compound	space group	method	result
Mn3Cr3O8	C2/m, #12	r2SCAN+U	average Mn Bader charge 1.61 e; average Cr Bader charge 1.85 e; average O Bader charge -1.30 e
V2WCr	P4/mmm, #123	r2SCAN	average V Bader charge 0.60 e; average W Bader charge -0.88 e; average Cr Bader charge -0.31 e
Cs2TcF7	C2/c, #15	r2SCAN	average Cs Bader charge 0.95 e; average Tc Bader charge 2.68 e; average F Bader charge -0.65 e
BaVP	P4/nmm, #129	r2SCAN+rVV10	average Ba Bader charge 0.89 e; average V Bader charge 0.92 e; average P Bader charge -1.81 e
SrIrAl6	P4/mmm	r2SCAN	average Sr Bader charge 1.29 e; average Ir Bader charge -4.50 e; average Al Bader charge 0.53 e
Ca5Co3Si4O16	P-1, #2	r2SCAN+U	average Ca Bader charge 1.62 e; average Co Bader charge 1.40 e; average Si Bader charge 3.29 e; average O Bader charge -1.59 e
DyNiIn	P-62m, #189	r2SCAN	average Dy Bader charge 1.46 e; average Ni Bader charge -1.08 e; average In Bader charge -0.38 e
Y4PTeSe2	P2/m, #10	r2SCAN+rVV10	average Y Bader charge 1.71 e; average P Bader charge -2.16 e; average Te Bader charge -1.48 e; average Se Bader charge -1.61 e
Sr2RhSi	R3m	r2SCAN+rVV10	average Sr Bader charge 0.91 e; average Rh Bader charge -1.58 e; average Si Bader charge -0.25 e
Ti12Al3Ge	Pmmm, #47	r2SCAN	average Ti Bader charge 0.53 e; average Al Bader charge -1.51 e; average Ge Bader charge -1.90 e
BaZnSn2F8	P-1, #2	r2SCAN+rVV10	average Ba Bader charge 1.75 e; average Zn Bader charge 1.48 e; average Sn Bader charge 1.61 e; average F Bader charge -0.81 e
KBeTiTe3	P21/m	r2SCAN+rVV10	average K Bader charge 0.80 e; average Be Bader charge 1.55 e; average Ti Bader charge 1.44 e; average Te Bader charge -1.26 e
C14H8O4	P21/c	r2SCAN+rVV10	average C Bader charge 0.21 e; average H Bader charge 0.23 e; average O Bader charge -1.20 e
PtAuSe4	C2/m	r2SCAN+rVV10	average Pt Bader charge 0.15 e; average Au Bader charge 0.11 e; average Se Bader charge -0.06 e
HfZnGe2	P4/nmm, #129	r2SCAN	average Hf Bader charge 1.54 e; average Zn Bader charge 0.06 e; average Ge Bader charge -0.80 e
YbCdGe	P-62m, #189	r2SCAN	average Yb Bader charge 1.35 e; average Cd Bader charge -0.09 e; average Ge Bader charge -1.26 e
CaRu2Ge2	Fddd	r2SCAN	average Ca Bader charge 1.48 e; average Ru Bader charge -0.69 e; average Ge Bader charge -0.05 e
CdGaF5·7H2O	P-1, #2	r2SCAN+rVV10	average Cd Bader charge 1.45 e; average Ga Bader charge 2.19 e; average O Bader charge -1.26 e; average H Bader charge 0.65 e; average F Bader charge -0.79 e
Cs3Tl2AgBr9	P-3m1, #164	r2SCAN+rVV10	average Cs Bader charge 0.87 e; average Tl Bader charge 0.97 e; average Ag Bader charge 0.58 e; average Br Bader charge -0.57 e
Y8Sn5P	I-4, #82	r2SCAN	average Y Bader charge 1.56 e; average Sn Bader charge -2.09 e; average P Bader charge -2.04 e
Zn5SeS4	P3m1, #156	r2SCAN	average Zn Bader charge 0.94 e; average Se Bader charge -0.84 e; average S Bader charge -0.97 e
NaPbRhF6	P42nm	r2SCAN	average Na Bader charge 0.91 e; average Pb Bader charge 1.64 e; average Rh Bader charge 1.68 e; average F Bader charge -0.71 e
pyrochlore Sn2Ta2O7	-	r2SCAN	average Sn Bader charge 1.51 e; average Ta Bader charge 3.03 e; average O Bader charge -1.30 e
C13H11ClN2O2	P21, #4	r2SCAN+rVV10	average C Bader charge 0.11 e; average H Bader charge 0.06 e; average O Bader charge -0.48 e; average N Bader charge -0.44 e; average Cl Bader charge -0.27 e